DFT results

FeIr2 [P-3m1] (spins up-up-down) was studied in r²SCAN (remark: doubtful: the run may have ended in a false, metastable or unconverged electronic or spin state), where its maximum site-projected spin moment equals 0.010 μB and its energy relative to the FM-initialized state equals 1231 meV per Fe atom.
stillwellite-type PbBPO₅ was studied in r²SCAN, where its average electron effective mass equals 0.81 mₑ.
Au₂In₂Sn [P3m1, no. 156] was studied in r²SCAN, where its volume equals 24.5 Å^3/atom.
Within HSE06, IrSbTe [P213] (+2% biaxial strain in the (111) plane) (remark: doubtful: two programs disagree under PBEsol) is found to have an E_strain of 14.16 meV per atom.
NbRuCoTi [F-43m] was studied in PET-OMat-S (machine-learned potential) (remark: not the ground state), where its bulk modulus equals 192 GPa.
Within Stillinger-Weber (force field), Zn8S6TeSe [Pm] is found to have a Voigt–Reuss–Hill shear modulus of 31.83 GPa, a VRH Young's modulus of 85.41 GPa, a Poisson's ratio (Voigt–Reuss–Hill average) of 0.342, a longitudinal acoustic velocity (polycrystalline average) of 5.435 km s⁻¹, a transverse elastic wave velocity in the polycrystal of 2.666 km s⁻¹ and a Debye temperature (elastic) of 321.2 K.
Zn2PN3 [Cmce] was studied in GLLB-SC, where its m_h* (harmonic average over directions) equals 1.591 mₑ.
SbAlO3 [R3m] was studied in PBEsol, where its Voigt–Reuss–Hill shear modulus equals 59.00 GPa, its VRH Young's modulus equals 151.5 GPa, its Poisson's ratio (Voigt–Reuss–Hill average) equals 0.284, its longitudinal acoustic velocity (polycrystalline average) equals 5.796 km s⁻¹, its transverse elastic wave velocity in the polycrystal equals 3.183 km s⁻¹ and its Debye temperature (elastic) equals 471.9 K.
Within PBEsol, CaCuO₂ [P2₁/m, no. 11] (at 4 GPa) is found to have an electronic density of states near the Fermi level (within about 0.2 eV) of 0.247 states/eV per atom.
Within SevenNet-l3i5 (machine-learned potential), Ta₂Pt₂AlIn [P-4m2, no. 115] is found to have a Voigt–Reuss–Hill shear modulus of 25.74 GPa, a VRH Young's modulus of 73.19 GPa, a stiffness matrix element C11 of 194.5 GPa, a stiffness matrix element C12 of 145.0 GPa, a stiffness matrix element C13 of 130.6 GPa and a stiffness matrix element C33 of 199.0 GPa.
Within MACE-MPA-0 (machine-learned potential), IrNi₅CuAu [Immm, no. 71] is found to have a volume of 12.4 Å^3/atom.
Sc₅Ni [C2/m, no. 12] (at 4 GPa) was studied in PET-OMat-S (machine-learned potential), where its volume equals 20.4 Å^3/atom.
Mg₂Hg₃S₄Se [Imm2, no. 44] was studied in MS-PBEl (remark: doubtful: it includes the strain energy of another functional's geometry), where its ΔH_f equals -0.63 eV per atom.
GaAlPBi [Pmn2₁, no. 31] was studied in rev-vdW-DF2, where its volume equals 26.0 Å^3/atom.
Within HSE06, Th₄N₂Bi₂SO [C222, no. 21] (+1% biaxial strain in the (100) plane) is found to have a volume of 23.6 Å^3/atom.
SrTlO₆Cl [P312, no. 149] was studied in r²SCAN, where its Voigt–Reuss–Hill shear modulus equals 33.61 GPa, its VRH Young's modulus equals 89.58 GPa, its stiffness matrix element C11 equals 183.2 GPa, its stiffness matrix element C12 equals 119.0 GPa, its stiffness matrix element C13 equals 44.48 GPa and its stiffness matrix element C33 equals 99.12 GPa.